Simulation summary

OFR2 run on Pd3AgTe [No. 11] finished: near-Fermi-level density of states (DOS, window half-width ≈ 0.2 eV) = 0.383 states/eV per atom
PBEsol run on MgTiPtPd [F-43m], neutral Pt vacancy, 32-atom cell finished: near-Fermi-level density of states (DOS, window half-width ≈ 0.4 eV) = 0.756 states/eV per atom
r²SCAN run on Ta5Ru (100) surface [No. 12], 19.4 Å thick film finished: average nearest-neighbor distance = 2.746 Å, separation of the film's two opposite outermost atomic planes = 17.60 Å, shortest interatomic distance = 2.631 Å
r2SCAN+rVV10 run on ScV4Al8 [I4/mmm], neutral Al vacancy (12-fold site), 26-atom cell finished: near-Fermi-level density of states (DOS, window half-width ≈ 0.4 eV) = 0.700 states/eV per atom
SevenNet-0 (machine-learned potential) run on Fe2NiGa [F-43m], (110) surface, 6.0 Å film finished: surface energy σ = 1.74 J/m2
PBEsol run on perovskite Ti3AlC, substitutional Zn on the Ti site (Zn_Ti), 1 in every 24 substituted finished: near-Fermi-level density of states (DOS, window half-width ≈ 0.4 eV) = 0.642 states/eV per atom
vdW-DF2 run on BaCaSb (001) surface [No. 129], 17.6 Å thick film finished: E_vac − EF = 2.78 eV
PBEsol run on Sc4In2AlN7 [No. 44], neutral N vacancy (V_N) (site 2 of 7), 28 atoms per supercell (remark: doubtful) finished: net spin magnetic moment per cell = 0.194 Bohr magnetons, maximum spin magnetic moment on a single atom = 0.023 Bohr magnetons
PBEsol run on ordered In0.5Ga0.5Bi (110) surface [No. 12], 4.3 Å thick film (remark: doubtful) finished: E_vac − EF = 3.95 eV
PBEsol run on TiRuP (10-10) surface [No. 189], 16.1 Å thick film finished: surface energy σ = 2.65 J/m2
r²SCAN run on ordered W0.5Mo0.5PSb [No. 8], substitutional Te on the Sb site (Te_Sb) (next to 1 Mo, 1 P and 2 W), 25% Te substitution finished: cell parameter a = 12.05 Å, lattice constant b = 3.298 Å, unit-cell parameter c = 5.455 Å, avg. dopant–NN distance (4 neighbors) = 2.728 Å, volumetric strain based on volume per atom = 0.692 %
BEEF-vdW run on UCuAs2 [No. 129], substitutional Ni on the Cu site (Ni_Cu), 1 in every 8 substituted finished: near-Fermi-level density of states (DOS, window half-width ≈ 0.4 eV) = 1.203 states/eV per atom, spin polarisation of the electronic states near the Fermi level = 79.59 %, net spin magnetic moment per cell = 18.08 Bohr magnetons, maximum spin magnetic moment on a single atom = 2.194 Bohr magnetons
rVV10 run on CaOBr [C2/m] finished: orientationally averaged effective hole mass (harmonic average) = 1.083 m_0
PET-MAD-S 1.6 (machine-learned potential) run on Sr2AuAl [No. 160] finished: lowest q = 0 optical phonon frequency ν_opt (minus sign if imaginary) = 74.42 cm-1
HSE06 run on ordered SnSi1.5Ge1.5C [No. 5], neutral Si vacancy (V_Si) (site 1 of 2), 30 atoms per supercell finished: calculated E_LUMO − E_HOMO = 0.000 eV
PET-OMat-S (machine-learned potential) run on CaPd4Ga6 [No. 187] finished: elastic tensor component C44 = 29.85 GPa, Voigt-Reuss-Hill Poisson ratio ν_VRH = 0.416, longitudinal sound velocity vl (polycrystalline) = 3.911 km s⁻¹, vt (polycrystal) = 1.486 km s⁻¹, Debye temperature from elastic constants = 192.9 K
vdW-DF-C09 run on BaMgGe [No. 198] (remark: doubtful: it includes the strain energy of another functional's geometry) finished: ΔEf = -0.56 eV/atom
PET-OMat-S (machine-learned potential) run on Au4Sn3Sb [No. 25] finished: ΔEf = -0.14 eV/atom
HSE06 run on Cd5HgS4Te2 [No. 1], substitutional As on the S site (As_S) (site 3 of 4), 1 in every 16 substituted finished: substitution energy = 2.19 eV
PBEsol run on BeCdSe2 (100) surface [No. 33], 6.7 Å thick film finished: conduction band minimum below the vacuum level = 3.84 eV
PET-OMAD-S (machine-learned potential) run on Y2C3N6 [No. 12] finished: bulk modulus B0 = 105 GPa
LDA run on MoCuAl4 [No. 139], neutral Cu vacancy (V_Cu), pure-element reservoirs, 24-atom supercell finished: ΔEf = 1.25 eV
HSE06 run on Mg2HfTi3O10 [Cm], neutral O vacancy (site 4 of 10), 48-atom cell, from the pure elements finished: ΔEf = 6.01 eV
LDA run on CaAgGe2 [No. 11] finished: near-Fermi-level density of states (DOS, window half-width ≈ 0.2 eV) = 0.240 states/eV per atom